Calculations on a neutral In-on-Ag antisite defect in chalcopyrite AgInSe2 (32-atom cell, from the pure elements) with DFT (PBEsol) yield a formation enthalpy of 0.71 eV. Calculations on a neutral N vacancy in Hf2ZrCN2 (I4/mmm, tetragonal) (30-atom cell, from the pure elements) with DFT (PBE) yield a formation enthalpy of 3.36 eV. With PET-OMat-S (machine-learned potential), we obtain for a neutral Si vacancy (site 3 of 4) in ordered Ge0.5Si2Sn0.5C2 (P3m1, trigonal) (30-atom cell, from the pure elements) a formation enthalpy of 5.94 eV. Calculations on a neutral Al vacancy (site 2 of 2) in InAl2Sb3 (P3m1, trigonal) (24-atom cell, from the pure elements) with DFT (LDA) (remark: doubtful) yield a formation enthalpy of 2.04 eV. Calculations on a neutral Se vacancy (site 5 of 7) in W2Mo2Se7Te (P3m1) (36-atom cell, from the pure elements) with vdW-DF (remark: doubtful: it includes the strain energy of another functional's geometry) yield a formation enthalpy of 2.24 eV. Calculations on a neutral O vacancy (6-fold site) in Sr2GaTaO6 (I4/m, tetragonal) (30-atom cell, from the pure elements) with LAK (remark: doubtful: it includes the strain energy of another functional's geometry) yield a formation enthalpy of 6.27 eV. With DFT (PBE), we obtain for a neutral interstitial C atom in CoNi2S4 (I41/amd, tetragonal) (28-atom cell, from the pure elements) (remark: doubtful: it includes the strain energy of another functional's geometry) a formation enthalpy of 3.33 eV. With r2SCAN+D3(BJ), we obtain for a neutral Al vacancy (site 2 of 6) in GaAl6PAs6 (P1, triclinic) (28-atom cell, from the pure elements) (remark: doubtful: it includes the strain energy of another functional's geometry) a formation enthalpy of 4.92 eV. With SevenNet-l3i5 (machine-learned potential), we obtain for a neutral Ca vacancy in CaCu2O3 (Pmmn, orthorhombic) (24-atom cell, from the pure elements) a formation enthalpy of 6.64 eV. With DFT (PBE), we obtain for a neutral C vacancy (next to 2 Hf and 3 Ta) in TaHfC2 (P-6m2, hexagonal) (32-atom cell, from the pure elements) (remark: doubtful) a formation enthalpy of 2.55 eV. With DFT (PBE), we obtain for a neutral Ta vacancy in TaNbC (P2/m) (24-atom cell, from the pure elements) (remark: doubtful: it includes the strain energy of another functional's geometry) a formation enthalpy of 4.94 eV. Calculations on a neutral Si self-interstitial in ordered Ge0.5Si2.5N4 (Pm, monoclinic) (28-atom cell, from the pure elements) with WC (remark: doubtful: it includes the strain energy of another functional's geometry) yield a formation enthalpy of 4.52 eV. Calculations on a neutral In vacancy (site 2 of 2) in ordered In0.4Ga0.2Al0.4P (Cm, monoclinic) (30-atom cell, from the pure elements) with PBEsol+D3(BJ) (remark: doubtful: it includes the strain energy of another functional's geometry) yield a formation enthalpy of 3.91 eV. With rSCAN, we obtain for a neutral O vacancy (next to 2 Zr) in ordered Hf0.5Zr0.5O2 (P-4m2, tetragonal) (under -1% of biaxial strain in the (001) plane, 24-atom cell, from the pure elements) (remark: doubtful: it includes the strain energy of another functional's geometry) a formation enthalpy of 6.32 eV. Calculations on a neutral Y vacancy in YSc2InN4 (R3m, rhombohedral) (32-atom cell, from the pure elements) with PET-OMat-S (machine-learned potential) yield a formation enthalpy of 7.82 eV. With r2SCAN+rVV10, we obtain for a neutral Se-on-Hf antisite defect in HfMoSe3Te (P3m1, trigonal) (24-atom cell, from the pure elements) a formation enthalpy of 3.26 eV. With MACE-MPA-0+D3(BJ) (machine-learned potential), we obtain for a neutral Sn vacancy (site 2 of 2) in HfSn2GeO8 (Pm, monoclinic) (24-atom cell, from the pure elements) a formation enthalpy of 10.66 eV. Calculations on a neutral C-on-Si antisite defect in ordered Sn0.2Si0.8C (I-4, tetragonal) (40-atom cell, from the pure elements) with DFT (PBEsol) yield a formation enthalpy of 3.72 eV. Calculations on a neutral Cu vacancy (site 2 of 2) in Cu3PS4 (Pmn21) (32-atom cell, from the pure elements) with PET-OMat-S (machine-learned potential) yield a formation enthalpy of 0.13 eV. With DFT (PBE), we obtain for a neutral Zr vacancy (site 3 of 3) in Zr4CN3 (P4/mmm, tetragonal) (under +2.4% of biaxial strain in the (001) plane, 32-atom cell, from the pure elements) (remark: doubtful: it includes the strain energy of another functional's geometry) a formation enthalpy of 4.75 eV. With DFT (PBE), we obtain for a neutral Cu vacancy in Ba2CuScO4 (P4/mmm, tetragonal) (32-atom cell, from the pure elements) (remark: doubtful: it includes the strain energy of another functional's geometry) a formation enthalpy of 1.98 eV. With SevenNet-l3i5 (machine-learned potential), we obtain for a neutral Pb vacancy in matlockite (PbFCl) (P4/nmm, tetragonal) (24-atom cell, from the pure elements) a formation enthalpy of 5.23 eV. With SCAN, we obtain for a neutral interstitial H atom in CaFCl (P63/mmc, hexagonal) (24-atom cell, from the pure elements) (remark: doubtful: it includes the strain energy of another functional's geometry) a formation enthalpy of 2.51 eV. With MACE-MPA-0 (machine-learned potential), we obtain for a neutral Ga vacancy in ordered In0.25Ga0.75N (P63mc, hexagonal) (32-atom cell, from the pure elements) a formation enthalpy of 6.32 eV.